First-principles data

Compound	Symmetry	System	Functional	Near-Fermi-level density of states (DOS, window half-width ≈ 0.2 eV) [states/eV per atom]	Mean carrier speed at the Fermi energy [10⁵ m/s]
Zn₂TeSe	R3̄m, no. 166	in the unit cell of Mn₂TeSe	PBEsol	0.364	5.634